Computed values

formula, space group, theory, net magnetic moment μ [μB per atom]
NiPt₅, No. 65, r2SCAN meta-GGA, 0.00
KTiSnCl6, C2/c, r²SCAN+U+rVV10, 0.11